Crystal, Space group, Functional, Result
ordered In0.8Al0.2As0.2Sb0.8, R3m, GGA-PBEsol, "lowest ω_opt(Γ) (< 0 if imaginary) 26.12 cm^-1; mean κ_lat (T = 300 K) 9.018 W m⁻¹ K⁻¹; κ_L (⊥ c, 300 K) 9.931 W m⁻¹ K⁻¹; direction-averaged lattice contribution to the thermal conductivity at 300 K with every element isotopically pure 9.062 W m⁻¹ K⁻¹"
TiHf2Mg, P4/mmm, GGA-PBEsol, density of states within about 0.2 eV of the Fermi energy 0.919 states/eV per atom; average band velocity magnitude at E_F 2.772 10⁵ m/s
AuIr4Lu, F-43m, HSE06 hybrid DFT, density of states within about 0.2 eV of the Fermi energy 0.747 states/eV per atom
Zn2Ir4TaHf, P4/mmm, GGA-PBEsol, B_0 250 GPa